Simulation summary

Ga2Al3PAs4 (R3m), (11-20) surface, 8.0 Å film
functional: DFT-HSE06
⟨d_NN⟩: 2.406 Å
height difference between the highest and lowest nuclei in the film: 6.533 Å
minimum distance between any two atoms: 2.322 Å

MgZr2(10-11) (C2/m, No. 12), 5.5 Å thick layer
functional: DFT-r2SCAN
⟨d_NN⟩: 2.955 Å
height difference between the highest and lowest nuclei in the film: 3.671 Å
minimum distance between any two atoms: 2.942 Å

FeIr3Zn2(010) (Cmmm, No. 65), 19.0 Å thick layer
functional: DFT-PBEsol
⟨d_NN⟩: 2.558 Å
height difference between the highest and lowest nuclei in the film: 17.41 Å
minimum distance between any two atoms: 2.532 Å

PtAgO2 (C2/m), (010) surface, 7.7 Å film
functional: DFT-r2SCAN
⟨d_NN⟩: 2.011 Å
height difference between the highest and lowest nuclei in the film: 6.133 Å
minimum distance between any two atoms: 1.930 Å

ZrNbRuC (P-6m2), (11-20) surface, 7.8 Å film
functional: DFT-r2SCAN
⟨d_NN⟩: 2.271 Å
height difference between the highest and lowest nuclei in the film: 6.470 Å
minimum distance between any two atoms: 2.111 Å

Mg2Ga(0001) (P63/mmc, No. 194), 21.6 Å thick layer
functional: DFT-r2SCAN
⟨d_NN⟩: 2.908 Å
height difference between the highest and lowest nuclei in the film: 18.82 Å
minimum distance between any two atoms: 2.891 Å

FeBi2F8(100) (C2/m, No. 12), 9.3 Å thick layer
functional: DFT-HSE06
⟨d_NN⟩: 2.067 Å
height difference between the highest and lowest nuclei in the film: 7.859 Å
minimum distance between any two atoms: 1.814 Å

PdGa3, (100) film, about 8 Å thick, with Al for the outermost Ga
functional: DFT-PBEsol
⟨d_NN⟩: 2.504 Å
thickness between the outermost atoms: 6.643 Å
nearest-neighbour separation between a substitutional atom and the host film: 2.421 Å